First-principles data

At the HSEsol level, monoclinic magnesium metavanadate [#12] (at 10 GPa) shows a calculated VBM–CBM gap of 4.1 eV. According to r²SCAN, MgIn [R-3m] has a calculated VBM–CBM gap of 0.0 eV.